DFT results

SnZn$_3$Na$_2$P$_4$ [Cm, No. 8] was studied in r2SCAN + spin-orbit coupling, where its r2SCAN gap with the coupling equals 0.57 eV. PtAgAuZn [P4mm] was studied in r2SCAN meta-GGA, where its reflectance (450 nm) equals 55 %, its reflectance (550 nm) equals 65 %, its reflectance (633 nm) equals 71 % and its reflectance (650 nm) equals 73 %.